DFT results

ScAlB₂N₄ (space group P1), P1 site ordering, fraction of unlike pairs = 56% | LDA (remark: doubtful: it includes the strain energy of another functional's geometry) | enthalpy of formation -1.6 eV/atom
Bi₄PO₄I (space group C2/m) | PBEsol | enthalpy of formation -0.9 eV/atom